DFT results

We ran ωB97M-V//r²SCAN+rVV10 on MeOH adsorbed on β-Si3N4(0001) with 6.0 NH2 and 6.0 NH per nm² (adsorbed without dissociation, 0.67/nm²) (remark: not checked against measurements) and found that its adsorption energy (negative if bound) is -0.50 eV.
When the reaction O-H* + Hf(NEtMe)4 → O-Hf(NEtMe)3* + HNEtMe (Hf(NEtMe)4 = tetrakis(ethylmethylamido)hafnium) at a full inhibitor layer of acetylacetone (enol) (bound by Hacac + OH* → C5H7O2* + H2O; 3.3 per nm²), less one molecule per cell, on amorphous HfO₂ surface bearing 6.7 OH groups per nm² (lateral cell area 1.19 nm², under 10 Pa of gas) is calculated with transition-state theory on ωB97M-V//r²SCAN+rVV10 (remark: not checked against measurements; crowded by its periodic images; one patch of a glass that a learned potential made; with estimated vibrations), the log10 of the net rate per site in s⁻¹, ignoring competing reactions (150 °C) is -14.4, the log10 of the net rate per site in s⁻¹, ignoring competing reactions (250 °C) is -13.1 and the log10 of the net rate per site in s⁻¹, ignoring competing reactions (350 °C) is -12.4.
When SiMe4 adsorbed on α-cristobalite SiO2(101) with 4.9 single silanols per nm² (coverage 0.61 per nm², intact) is calculated with r²SCAN+rVV10, the deformation energy of the surface is 0.05 eV, the deformation energy of the adsorbate is 0.01 eV, the interaction energy of the deformed adsorbate and surface is -0.49 eV and the nonlocal dispersion term of the adsorption energy is -0.26 eV.
When MoO2Cl2 adsorbed on clean Ir(111) surface (simulation cell cross-section 1.02 nm²) is calculated with optB88-vdW//r²SCAN+rVV10 (remark: not checked against measurements; the adsorbed molecule has a nearly broken bond), the molecular adsorption energy (negative if bound) is -1.77 eV.
When a vacancy of Al next to a vacancy of N in wurtzite AlN (P63mc) (charge +1, spin 1/2, about C1 symmetry, nucleus: Al with 4 N at 1.87 to 1.89 Å, 1.88 Å from the atom with the most spin) is calculated with HSE06, the quadrupole coupling eQVzz/h of ²⁷Al is 3.53 MHz, the field-gradient asymmetry η is 0.44, the net spin on the atom (in its Voronoi cell) is 0.005 electrons, the net s spin on the atom (in its PAW sphere) is -0.003 electrons, the net p spin on the atom (in its PAW sphere) is -0.004 electrons and the net d spin on the atom (in its PAW sphere) is 0.005 electrons.
We ran rev-vdW-DF2 on the reaction SiCl2F* → SiCl2* + F* on Si-terminated PtSi(011) (axes b < a < c) (remark: this method missed its lab check) and found that its activation barrier from the adsorbed reactant is 0.62 eV.
When an O atom (bonded to 1 In, 1 Ga and 1 Zn; 3.02 Å from the defect) at an O vacancy holding two H (charge +2; as one H on metal and a hydroxyl; the missing O was bonded to 2 Ga and 1 Zn; nearest metals Ga at 2.0 Å, Zn at 2.1 Å, Ga at 2.5 Å, Ga at 3.1 Å and In at 3.4 Å) in amorphous InGaZnO4 is calculated with r2SCAN (remark: not checked against measurements; a learned potential made the glass; without the cell's charged background, about 0.2 eV higher per unit of positive charge; with the core hole its sign may differ), the initial-state O 1s binding-energy shift (relative to its element's mean in the defect-free film) is -0.24 eV and the initial-state O 1s binding-energy shift (relative to the same atom without the defect) is 0.06 eV.
When decohesion at a (111) layer of rhodium atoms substituting for aluminum in aluminium (Fm3̄m) (3.63 Rh atoms/nm² (1 per 4 primitive surface cells), charge-neutral supercell, cleaved between atomic layers 2.30 Å apart, Rh on the relaxed cleavage surface) is calculated with r2SCAN, the Bader charge of Rh is -2.29 e, the shortest Rh-Al distance is 2.546 Å and the height of Rh above the outermost host atom is -0.31 Å.
We ran r²SCAN+rVV10//rev-vdW-DF2 on the CH₃CH(CH₃)OH/W(110) adsorption system (remark: the same calculation in rev-vdW-DF2 missed its lab check on binding energies) and found that its harmonic free energy of adsorption at 10 Pa (200 °C) is 0.02 eV, its harmonic free energy of adsorption at 10 Pa (300 °C) is 0.27 eV and its harmonic free energy of adsorption at 10 Pa (400 °C) is 0.51 eV.
When gaseous SeO2F (name: fluorodioxoselenium) is calculated with PBE0-D3(BJ)//ωB97X-D3(BJ) (remark: this method's mean absolute error is over its lab check's limit), the adiabatic electron affinity is 4.22 eV.
When cubic zinc-blende Al₀.₆₇Sc₀.₃₃N with 4.17% of the cations substituted by Lu (zero pressure, one Al₃₀Sc₁₆Lu₂N₄₈ SQS) is calculated with r²SCAN+rVV10, the mean Bader charge of Al is 2.48 e, the mean Bader charge of Sc is 1.86 e, the mean Bader charge of Lu is 1.90 e and the mean Bader charge of N is -2.25 e.
We ran r2SCAN on the 102 O atoms in amorphous In-Ga-Zn oxide (In:Ga:Zn = 4:1:1) (defect-free, quenched sample 2) (remark: not checked against measurements; a learned potential made the glass) and found that its standard deviation over atoms of the initial-state O 1s shift is 0.29 eV, its lowest initial-state O 1s binding-energy shift (relative to their mean) is -0.67 eV and its highest initial-state O 1s binding-energy shift (relative to their mean) is 0.87 eV.
When an Os interstitial defect in elemental silicon (charge +1, spin 1/2, about D2d symmetry, nucleus: Si with 4 Si at 2.36 to 2.40 Å and 1 Os at 2.71 Å, 2.71 Å from the atom with the most spin, mean of 4 alike) is calculated with PBEsol on HSE06 geometries (remark: sensitive to the k-mesh), the net spin on the atom (in its Voronoi cell) is 0.008 electrons.
We ran scalar-relativistic r²SCAN on an isolated pair of neutral Ne and Cd atoms (lowest electronic state found, the interaction energy over the bare nuclei's repulsion) (remark: not checked against measurements) and found that its screening function (1.8 Å apart) is 0.000761, its screening function (2 Å apart) is 0.000410, its screening function (2.2 Å apart) is 0.000228, its screening function (2.4 Å apart) is 0.000128, its screening function (2.6 Å apart) is 7.12e-05 and its screening function (2.8 Å apart) is 3.82e-05.
When the Mo(110)/wz-Al₀.₆₇Sc₀.₃₃N(0001)/Mo(110) heterostructure under short-circuit conditions (8 cation layers thick, ordered alloy with zigzag minority-cation chains, bcc Mo strained to match the film, abrupt interfaces, single domain) is calculated with r²SCAN+rVV10 (remark: not checked against measurements), the out-of-plane polarization in the film's middle as a share of the bulk's is 103 %.
When a Zn atom (bonded to 5 O; 3.68 Å from the defect) at an O vacancy (charge 0; the missing O was bonded to 4 In; nearest metals In at 1.8 Å, In at 2.0 Å, In at 2.8 Å, In at 2.8 Å and In at 3.7 Å) in a-InZnO (In:Zn = 5:1) is calculated with LAK on r²SCAN geometries (remark: such values missed their lab check; a learned potential made the glass; the structure isn't a minimum in HSE06; it may ionize in a larger cell; includes a lasting rearrangement of the glass), the quadrupole coupling C_Q of ⁶⁷Zn is -28.0 MHz.
We ran HISS on a W-for-Hf substitution in ordered Hf₀.₅Zr₀.₅O₂ (Pc) (net magnetization 1 μB (q = -3), 0 μB (q = -4)) (remark: the host also self-traps holes; such values missed their lab check) and found that its emission width at 0 K (hole capture at charge -4) is 0.42 eV.
When Ta-substituted R3m InGaZnO₄ (In-site fraction 6.25%, dopant density 7.7×10²⁰ cm⁻³) (Ga/Zn layer-ordered crystal, periodic neutral dopants, pristine r2SCAN cell, no SOC) is calculated with LAK on r²SCAN geometries (remark: not checked against measurements), the shift of the valence band edge on doping (aligned at the host's cores) is 0.015 eV, the spectral weight kept by the valence band edge is 99 %, the share of the valence band edge on Ta is 0.0 %, the shift of the conduction band edge on doping (aligned at the host's cores) is -0.009 eV, the spectral weight kept by the conduction band edge is 99 % and the share of the conduction band edge on Ta is 1.1 %.
We ran LAK on CaC2-type yttrium dicarbide (remark: not checked against measurements) and found that its Fermi surface area summed over both spins is 28.6 Å⁻², its mean Fermi velocity is 10.5 ×10⁵ m/s and its density of states at the Fermi level is 0.248 states/(eV atom).
When CH₂C(C)C(C)CH₂(ads) → 2 CH₂CC(ads) on Ru(101̄5) is calculated with optB88-vdW//rev-vdW-DF2 (remark: the same calculation in rev-vdW-DF2 missed its lab check), the activation barrier from the adsorbed reactant is 0.87 eV.
When a Ga atom (neighbours O at 1.84, 1.90 and 1.91 Å; nearest metal Zn at 2.74 Å; 1.82 Å from the defect) with the most spin in its sphere at an O vacancy (charge +1; the missing O was bonded to 2 Ga and 1 Zn; nearest metals Zn at 1.5 Å, Ga at 1.8 Å, Ga at 3.0 Å, Ga at 3.1 Å and Ga at 3.3 Å) in a-GaZnO (Ga:Zn = 1:1) is calculated with HSE06 on r²SCAN geometries (remark: a learned potential made the glass; this form is never the stable one in HSE06), the net s spin on the atom (in its PAW sphere) is 0.122 electrons, the net p spin on the atom (in its PAW sphere) is 0.105 electrons and the net d spin on the atom (in its PAW sphere) is 0.006 electrons.
When the aqueous conversion of [MoO2(C9H6NO)(OH)(H2O)] (distorted octahedral, singlet, ligand bound by 1 phenolic O and 1 ring N) to [MoO2(C9H6NO)(OH)] (trigonal bipyramidal, singlet, ligand bound by 1 phenolic O and 1 ring N) (balanced by liquid water; ligand, in any protonation state: 8-hydroxyquinolinate) is calculated with PBE0-D3(BJ)/SMD//B3LYP-D4 with no outer waters (remark: not checked against measurements), the standard Gibbs energy change at 25 °C is -2.5 kJ/mol.
We ran PBEsol ΔSCF on r²SCAN+rVV10 geometries on a Cl atom (bonded to Mo, and to Si of the surface) of intact adsorbed MoO2Cl2 on clean NiSi(010) surface (indexed in Pnma with b as the shortest axis) (adsorbed at an areal density of 0.89/nm²) (remark: not checked against measurements; the thin slab distorts; the surface is metastable, as it has a lower form) and found that its core-level Cl 2p3/2 binding-energy shift (relative to Cl bonded to Mo in gaseous MoO2Cl2, after adding the adsorbate-free surface's work function) is -2.84 eV.
When the gas-phase reaction Ge(OEt)4 + H2O → Ge(OH)(OEt)3 + EtOH is calculated with r²SCAN-D4//PBE0-D3(BJ) (remark: not checked against measurements; the barrier from the reactants' complex may be much higher), the activation enthalpy at 298 K (one step, from separated reactants) is 36.7 kJ/mol.